Computed values

[r2SCAN] L12 LuGa3: average atomic basin volume of lutetium from Bader analysis = 14.6 Å^3, average atomic basin volume of gallium from Bader analysis = 19.2 Å^3
[r2SCAN] Sr2LaTaO6 (space group C2/m): E(VB) − E(VB−1) = 0.04 eV
[HSE06] Eu3PaO6 (space group R-3): calculated band gap = 0.00 eV
[r2SCAN+U] NbV2O6 (space group P1, No. 1): largest spin magnetic moment in an atom-centered sphere = 1.45 Bohr magnetons